With ωB97M-V//ωB97X-D3(BJ), we obtain for the gas-phase fragmentation [MoH5]⁺ (rearranged structure) → H⁺ + MoH4 (remark: not checked against measurements) an energy change on dissociation at 0 K of 8.16 eV.
With ωB97M-V//ωB97X-D3(BJ), we obtain for the gas-phase dissociation SbPhCl2⁺ → SbPhCl + Cl⁺ (remark: not checked against measurements) an energy change on dissociation at 0 K of 7.35 eV.
With ωB97M-V//ωB97X-D3(BJ), we obtain for the gas-phase dissociation HfF(NMe2)⁺ → HfF⁺ + NMe2 (remark: not checked against measurements; spin-contaminated) an energy change on dissociation at 0 K of 4.38 eV.
Calculations on the gas-phase dissociation SnMe3(NC4H8)⁻ → SnMe2(NC4H8)⁻ + CH3 (ligand: pyrrolidino) with ωB97M-V//ωB97X-D3(BJ) (remark: not checked against measurements; the ion is at best metastable) yield an energy change on dissociation at 0 K of 0.63 eV.